When a neutral Si vacancy (site 4 of 5) in Si5C7 (Pm) (24-atom cell) is calculated with r2SCAN, the largest shift of a host atom is 0.686 Å.
We ran HSE06 on a neutral H interstitial in LaCrP2O8 (P-3) (36-atom cell) and found that its largest shift of a host atom is 0.614 Å.
We ran r2SCAN+D3(BJ) on a neutral interstitial B atom (Bᵢ) in laitakarite (Bi₄Se₂S) (calculated in a cell of 28 atoms) and found that its largest shift of a host atom is 0.831 Å.
We ran r2SCAN on a neutral interstitial B atom (Bᵢ) in Cu₂Mg₂Ca (C2/m) (calculated in a cell of 45 atoms) and found that its largest shift of a host atom is 2.130 Å.
We ran r2SCAN on the neutral In self-interstitial (Inᵢ) in In₅As₄Sb (Cm) (calculated in a cell of 30 atoms) and found that its largest shift of a host atom is 0.296 Å.
When a neutral vacancy on the S sublattice (VS) in PbK₂SSe (P1̄) (calculated in a cell of 30 atoms) is calculated with HSE06, the largest shift of a host atom is 0.794 Å.
We ran r2SCAN on the neutral Ag self-interstitial (Agᵢ) in AgNi₃La₂Si₄ (P4̄m2) (calculated in a cell of 30 atoms) and found that its largest shift of a host atom is 2.923 Å.
We ran HSE06 on a neutral O interstitial in KMgAgS2 (P2/c) (40-atom cell) and found that its largest shift of a host atom is 0.657 Å.
When a neutral O interstitial in BaIrRhO6 (P312) (27-atom cell) is calculated with r2SCAN, the largest shift of a host atom is 0.776 Å.
We ran r2SCAN on a neutral B interstitial in Ta2CrPd9 (P4/mmm) (24-atom cell) and found that its largest shift of a host atom is 0.166 Å.
We ran r2SCAN on a neutral Si interstitial in RbAgSiF6 (P312) (27-atom cell) and found that its largest shift of a host atom is 0.546 Å.
When a neutral O interstitial in Ba3Ru4Ga4 (I-42m) (33-atom cell) is calculated with r2SCAN, the largest shift of a host atom is 0.350 Å.
We ran r2SCAN on a neutral vacancy on the Li sublattice (VLi) (8-fold site) in Li₉NS₃ (Pm3̄m) (calculated in a cell of 52 atoms) and found that its largest shift of a host atom is 2.495 Å.
When a neutral Ir interstitial in Mg4La2IrCu (Amm2) (24-atom cell) is calculated with r2SCAN, the largest shift of a host atom is 3.616 Å.
When the neutral Bi self-interstitial (Biᵢ) in Bi₂Sn₂Cu₃Au (P3m1) (calculated in a cell of 32 atoms) is calculated with PBEsol, the largest shift of a host atom is 2.728 Å.
When a neutral He interstitial in RuCoPbO6 (P312) (27-atom cell) is calculated with r2SCAN, the largest shift of a host atom is 0.089 Å.
We ran r2SCAN on a neutral Cu interstitial in NaO (P63/mmc) (32-atom cell) and found that its largest shift of a host atom is 1.187 Å.
We ran r2SCAN on a neutral interstitial O atom (Oᵢ) in PtLa₆Se₅ (C2/m) (calculated in a cell of 36 atoms) and found that its largest shift of a host atom is 0.280 Å.
We ran r2SCAN on the neutral S self-interstitial (Sᵢ) in Cu₃CaS₃ (R3̄) (calculated in a cell of 28 atoms) and found that its largest shift of a host atom is 0.579 Å.
When a neutral vacancy on the Ta sublattice (VTa) (site 3 of 3) in Mo₃Ta₅ (P4/mmm) (calculated in a cell of 32 atoms) is calculated with r2SCAN, the largest shift of a host atom is 0.048 Å.
When a neutral interstitial Cu atom (Cuᵢ) in In₅N₂PAs₂ (Cm) (calculated in a cell of 30 atoms) is calculated with PBEsol, the largest shift of a host atom is 0.759 Å.
We ran r2SCAN on a neutral interstitial O atom (Oᵢ) in MoWTa₁₄ (P4/mmm) (calculated in a cell of 32 atoms) and found that its largest shift of a host atom is 0.372 Å.
When the neutral N self-interstitial (Nᵢ) in Hf₃CaN₄ (P6₃/mmc) (calculated in a cell of 48 atoms) is calculated with r2SCAN, the largest shift of a host atom is 0.773 Å.
When a neutral interstitial O atom (Oᵢ) in Zn₂Hg₂MgS₅ (R3m) (calculated in a cell of 30 atoms) is calculated with HSE06, the largest shift of a host atom is 0.548 Å.
When the neutral Ga self-interstitial (Gaᵢ) in Ga₂SrB₂O₇ (Cmcm) (calculated in a cell of 48 atoms) is calculated with HSE06, the largest shift of a host atom is 1.170 Å.
When a neutral O interstitial in IrRh8 (I4/mmm) (27-atom cell) is calculated with r2SCAN, the largest shift of a host atom is 0.237 Å.
We ran HSE06 on a neutral vacancy on the Mn sublattice (VMn) (site 1 of 3) in WMn₃O₆ (R3) (calculated in a cell of 40 atoms) and found that its largest shift of a host atom is 0.332 Å.
When a neutral B interstitial in BaGe6 (P21/m) (28-atom cell) is calculated with r2SCAN, the largest shift of a host atom is 0.876 Å.
When a neutral vacancy on the O sublattice (VO) (4-fold site) in Hf₂PbBaO₆ (Amm2) (calculated in a cell of 40 atoms) is calculated with r2SCAN, the largest shift of a host atom is 0.717 Å.
When the neutral La self-interstitial (Laᵢ) in La₂MgGe₂ (P4/mbm) (calculated in a cell of 30 atoms) is calculated with r2SCAN, the largest shift of a host atom is 1.901 Å.
We ran HSE06 on the neutral Na self-interstitial (Naᵢ) in Y₃NaSiS₇ (P6₃) (calculated in a cell of 24 atoms) and found that its largest shift of a host atom is 0.710 Å.
When the neutral O self-interstitial (Oᵢ) in RuTiBa₂O₆ (P4/mmm) (calculated in a cell of 30 atoms) is calculated with r2SCAN, the largest shift of a host atom is 0.901 Å.